Simulation summary

Q: What does OFR2 give for the neutral point defect Sc_Pd (site 3 of 4) in ScPd9Ag2 [No. 123] (24-atom simulation cell)?
A: The density of electronic states g(E) within roughly 0.4 eV on either side of the Fermi level is 0.702 states/eV per atom.

Task: estimate the HISS result for the neutral point defect Nb_W (site 2 of 3) in NbW7 [No. 166] (32-atom simulation cell).
Answer: density of electronic states g(E) within roughly 0.4 eV on either side of the Fermi level 0.276 states/eV per atom

Q: What does MS-B86bl give for a neutral P-on-Zr antisite (site 3 of 3) in Zr5P2Se4 [C2/m] (33-atom cell)?
A: The density of electronic states g(E) within roughly 0.4 eV on either side of the Fermi level is 0.326 states/eV per atom.

Q: What does r²SCAN+SOC give for the point defect Al_Si in W2Si [No. 70] (on 1 of 12 sublattice sites)?
A: The density of electronic states g(E) within roughly 0.4 eV on either side of the Fermi level is 0.472 states/eV per atom.